DFT results

Au2InAsSe4 (I-4, tetragonal) by HSE06 => atomic volume 28 Å^3/atom
Ca4Cu3Zn (Pmm2) by r2SCAN => atomic volume 24 Å^3/atom
Fe4Co6Pd5Pt (P-1, triclinic) by PBEsol => calculated band gap Eg 0.0 eV
CsBi2NbSe6 (C2/m, monoclinic) by PBEsol => atomic volume 32 Å^3/atom